Calculated properties

Crystal  Symmetry  Case  Theory  E_vac − E_VBM [eV]
Ba2P6O17  P21, No. 4  (10-1)-oriented surface, terminated by O (out of BaO) over a half-occupied layer of O, a half-occupied layer of O, P, O, Ba (out of BaO) and O, from the bulk band edges  HSE06  10.04